When monoclinic Bi3Mg2Sr4P in Cm, no. 8 is calculated with PBEsol+D3(BJ) (remark: doubtful: it includes the strain energy of another functional's geometry), the enthalpy of mixing ΔH_mix from the Cmc21 end members Sr2MgBi2 and Sr2MgP2 is 19.61 meV per atom.